First-principles data

Compound, Case, Functional, Remark, Result
non-crystalline SiO₂ bearing 4.1 surface OH groups per nm², "reaction (O)2ZrCl2* + H2O → (O)2ZrCl(OH)* + HCl (co-reactant's ligand exchange; following O-H* + ZrCl4 → O-ZrCl3* + HCl and then O-H* + O-ZrCl3* → (O)2ZrCl2* + HCl; the grafted Zr is bonded to two O and one OH of the surface), lateral cell size 1.45 nm²", RPBE//r2SCAN+rVV10, r2SCAN+rVV10 missed its lab check on barriers; one patch of a glass that a learned potential made, "energy barrier relative to the adsorbed reactants 1.15 eV; barrier height measured from the separated reactants 0.26 eV; E_a,rev (from adsorbed products) 0.04 eV; overall kinetic barrier (largest E_later − E_earlier over all pairs of states, counting desorption) 1.17 eV"
silicon (100) surface in the 2×1 reconstruction with one fluorine atom at each end of every dimer, "etch step F(g) → F (on the site's neighbour Si), with the surface's Si-Si parted (the first reaction of F• near the Si-Si back bond of (*Ge)(*Si)(*SiF)SiF; Ge in place of one of the site's Si neighbours), 1.18 nm² slab model", r2SCAN+rVV10, this method missed its lab check on barriers; another bond may react more easily; no saddle was found; semilocal DFT tends to lower or remove radicals' barriers, activation barrier with respect to the path's initial configuration 0.00 eV